r²SCAN+U run on Cl2F5K3Mn2 [I4/mmm] finished: number of 3p electrons per potassium atom in filled states = 6.0, mean energy of the filled potassium 3p states measured from the valence band edge = -12.14 eV, number of 3d electrons per manganese atom in filled states = 5.2, mean energy of the filled manganese 3d states measured from the valence band edge = -1.77 eV, number of 3p electrons per chlorine atom in filled states = 5.7, mean energy of the filled chlorine 3p states measured from the valence band edge = -2.08 eV
r2SCAN run on Bi3CmRu4O14 [R-3m] finished: number of 6s electrons per bismuth atom in filled states = 1.8, occupied Bi 6s band center relative to the Fermi level = -9.62 eV, number of 6p electrons per bismuth atom in filled states = 1.3, occupied Bi 6p band center relative to the Fermi level = -5.35 eV, number of electrons in occupied 6d states per curium atom = 1.1, band center ε_6d − E_F of occupied Cm states = -5.28 eV
r²SCAN+U run on vanadium trifluoride [P2_1/c] finished: m*_h,b = 4.7 m_e, hole effective mass along the c axis = 5.4 m_e
r2SCAN run on AuPd6Ti [P4/mmm] finished: absorption cross section per unit volume of a small sphere in water from 400 to 700 nm = 9.8 μm²/μm³, absorption cross section per unit volume of a small sphere in water from 700 to 1350 nm = 3.6 μm²/μm³
r2SCAN run on bismuth zinc titanate [Amm2] finished: number of 6s electrons per bismuth atom in filled states = 1.7, mean energy of the filled bismuth 6s states measured from the valence band edge = -8.09 eV, number of 6p electrons per bismuth atom in filled states = 1.4, mean energy of the filled bismuth 6p states measured from the valence band edge = -3.19 eV, number of 3d electrons per zinc atom in filled states = 9.9, mean energy of the filled zinc 3d states measured from the valence band edge = -4.06 eV
r2SCAN run on L21 Cu2HoIn finished: CIELAB lightness = 77, a* = -6, color parameter b* = 7, CIELAB chroma C* = 10
r2SCAN run on CuF6Rh [P-31c] finished: effective mass of conduction electrons within the a–b plane = 6.3 m_e, electron m* (∥ c) = 2.3 m_e
r²SCAN+rVV10 shifted to the HSE06 gap run on Br9Ge2K3Sn [P-3m1] finished: real part of the refractive index at 589 nm with the electric field perpendicular to c = 2.85, refractive index along the c axis at 589 nm = 2.92
r2SCAN run on CeCu2Si2 [I4/mmm] finished: resistivity–mean free path product along the worst axis = 29.1 ×10⁻¹⁶ Ω m²
r2SCAN run on F4NaRb3 [I4/mmm] finished: energy offset between the first and second valence bands = 0.00 eV
r²SCAN+U+rVV10 run on CrCsI8Zn2 [R-3] finished: depth of the opposite-spin VBM below the overall VBM = 0.00 eV, absolute difference between majority- and minority-spin CBM energies = 1.67 eV
r2SCAN run on K2HfTiO5 [Cmc21] finished: NN Ti–O separation = 1.72 Å, NN Hf–O separation = 2.00 Å, NN K–O separation = 2.58 Å
r2SCAN run on CaMg6Sr2 [P6/mmm] finished: unsigned quadrupole coupling constant (QCC) of Ca = 0.903 MHz, highest nuclear quadrupole resonance frequency of calcium = 0.193 MHz, principal component of the electric field gradient at the magnesium site = 1.43 ×10²¹ V/m², electric field gradient asymmetry η at the magnesium nucleus = 0.10, unsigned quadrupole coupling constant (QCC) of Mg = 6.89 MHz, highest nuclear quadrupole resonance frequency of magnesium = 2.06 MHz
r2SCAN run on BaCa2O8Os [P-1] finished: energy offset between the first and second valence bands = 0.68 eV
r2SCAN run on LaSiZn [I-4m2] finished: number of 5d electrons per lanthanum atom in filled states = 2.4, occupied La 5d band center relative to the Fermi level = -1.99 eV, number of 4f electrons per lanthanum atom in filled states = 0.1, occupied La 4f band center relative to the Fermi level = -1.65 eV, number of 3d electrons per zinc atom in filled states = 9.9, occupied Zn 3d band center relative to the Fermi level = -7.42 eV
r²SCAN+U run on 1T-Li2MnO2 finished: unsigned quadrupole coupling constant (QCC) of Mn = 2.30 MHz, highest nuclear quadrupole resonance frequency of manganese = 0.675 MHz, principal component of the electric field gradient at the oxygen site = 0.47 ×10²¹ V/m², electric field gradient asymmetry η at the oxygen nucleus = 0.10, unsigned quadrupole coupling constant (QCC) of O = 0.289 MHz, highest nuclear quadrupole resonance frequency of oxygen = 0.087 MHz
r²SCAN shifted to the HSE06 gap run on CeP2S6Tl [P2_1/c] finished: energy at which direct absorption first reaches 1 per micrometre = 3.65 eV, calculated absorption onset relative to the band gap = 0.14 eV, energy at which direct absorption first reaches 10 per micrometre = 5.38 eV, α at 589 nm (direct transitions only) = 0.00 per μm, ideal solar conversion efficiency of a 0.5 micron thick PV cell without phonon-assisted absorption = 0.3 %
r2SCAN run on AgSi4Zr4 [C2/m] finished: DOS at the Fermi level = 0.37 per eV per atom
r²SCAN+rVV10 run on AgBiGeTe3 [Imm2] finished: ε_2^inter(3 eV) = 11, ε_2^inter(5 eV) = 3.1
r2SCAN run on LiThBiS [P4/nmm] finished: E_hull = 36 meV/atom, E_coh = 4.51 eV per atom, density = 7.98 g cm⁻³, energy of formation including the spin-orbit interaction = -1.306 eV per atom
r²SCAN+rVV10 run on Cl6NpY [C2] finished: effective valence band density of states (300 K) = 1e+21 per cm³, energy offset ΔE to the next same-spin valence band = 0.05 eV, energy distance to the opposite-spin VBM = 2.67 eV
r2SCAN run on alpha-Si4Zr5 finished: elastic tensor component C11 = 267 GPa, elastic tensor component C12 = 81.5 GPa, elastic tensor component C13 = 80.4 GPa, elastic tensor component C33 = 243 GPa, elastic tensor component C44 = 83.3 GPa, elastic tensor component C66 = 100 GPa
r2SCAN run on C3Sc2V2 [C2/m] finished: NN V–C separation = 1.99 Å, NN Sc–C separation = 2.30 Å
HSE06 run on ScInIrO6 [P-31c] finished: calculated smallest direct gap = 1.77 eV